With LDA+U, we obtain for the CoTiO3 (0001) surface (space group R-3, no. 148) (d_slab = 14.0 Å) a magnetic moment per atom of 0.60 μB per atom. Calculations on Fe2CoNi (space group P4/mmm, no. 123) with AM05 (remark: doubtful: the cell's symmetry or starting geometry may have kept it from a lower structure) yield a magnetic moment per atom of 1.94 μB per atom. With PBE+D3(BJ), we obtain for a two-dimensional crystal of CrBr2 (space group C2/m, no. 12) (1 ML) (remark: not the ground state) a magnetic moment per atom of 1.33 μB per atom. With DFT-LDA, we obtain for the CoNiAl2 (110) surface (space group P4/mmm, no. 123) (d_slab = 8.2 Å) a magnetic moment per atom of 0.00 μB per atom. Calculations on SbTiO3 (space group R3m, no. 160) with DFT-LDA yield a magnetic moment per atom of 0.20 μB per atom. Calculations on a (0001) surface slab of Ni (≈10 Å thick, Ni → Au substitution at the outermost Ni sites) with DFT-LDA yield a magnetic moment per atom of 0.33 μB per atom. Calculations on CoNiH2 (space group P4/mmm, no. 123) with r2SCAN meta-GGA yield a magnetic moment per atom of 0.41 μB per atom. With DFT (PBEsol), we obtain for the (110) surface of MnZn (space group Pm-3m) (6.2 Å film) a magnetic moment per atom of 1.67 μB per atom. With DFT (PBEsol), we obtain for the (10-10) surface of NiPt (space group R-3m) (6.2 Å film) a magnetic moment per atom of 0.56 μB per atom. Calculations on B2 CoFe (space group Pm-3m, no. 221) with DFT (PBEsol) yield a magnetic moment per atom of 2.24 μB per atom. Experiment gives it a saturation moment per atom of 2.35 μB (CsCl type (B2), atomically ordered). Calculations on FeO (space group P42/mmc, no. 131) with r2SCAN meta-GGA (remark: not the ground state) yield a magnetic moment per atom of 1.95 μB per atom. With DFT-LDA, we obtain for lacunar spinel Mo4GaS8 (space group F-43m, no. 216) a magnetic moment per atom of 0.01 μB per atom.